Crystal	Symmetry	Case	Theory	Remark	E_form [eV]
Nb2CN	R-3m, rhombohedral	neutral V_N center, 28-atom cell, from the pure elements	r²SCAN	-	1.71
TiCoNiSi6	P3m1, trigonal	neutral Co_Si center (next to 3 Co, 6 Si and 1 Ti), 36-atom cell, from the pure elements	PBEsol	-	0.93
Re2C	P63/mmc	neutral C vacancy, 24-atom cell, C-rich	PBE	-	1.71
HfSSe	P3m1, trigonal	neutral S_Se center, under +1% of biaxial strain in the (0001) plane, 27-atom cell, from the pure elements	r²SCAN	doubtful: it includes the strain energy of another functional's geometry	-0.46
Hf2CO	R-3m, rhombohedral	neutral O_i center, 28-atom cell, from the pure elements	PBEsol	-	-3.13
Ti3Sn	Pm-3m, cubic	neutral V_Sn center, 32-atom cell, Sn-rich	PBE	doubtful: it includes the strain energy of another functional's geometry	2.84
CdAlInTe4	I-4, tetragonal	neutral Al_In center, 35-atom cell, from the pure elements	PBEsol	doubtful: it includes the strain energy of another functional's geometry	-0.17
HfZr2N3	P2/m	neutral Hf vacancy, 24-atom cell, from the pure elements	PET-OMat-S (machine-learned potential)	-	2.57
InGa2AsSb2	P3m1, trigonal	neutral Sb_As center, 24-atom cell, from the pure elements	MACE-MPA-0 (machine-learned potential)	-	0.11
HfTiSe4	P-3m1	neutral Se vacancy (next to 3 Ti), 24-atom cell, from the pure elements	r2SCAN+D3(BJ)	-	2.91
CsGdCdTe3	Cmcm, orthorhombic	neutral Te_i center, 36-atom cell, from the pure elements	PBEsol	-	1.36
ZnCd3S4	Cm	neutral S vacancy (site 1 of 4), 32-atom cell, from the pure elements	r²SCAN	-	2.99
marcasite-type ruthenium diarsenide	-	neutral V_Ru center, 24-atom cell, Ru-rich	r²SCAN	-	3.34
In2Ga3AlN6	P3m1, trigonal	neutral V_N center (site 2 of 6), 36-atom cell, from the pure elements	PBE	-	2.59
PdCu7	Pmmm, orthorhombic	neutral V_Cu center (site 1 of 4), 32-atom cell, Pd-rich	LDA	-	1.33
Ag3Cu3AlSn	Pm, monoclinic	neutral V_Al center, 32-atom cell, from the pure elements	r²SCAN	-	1.60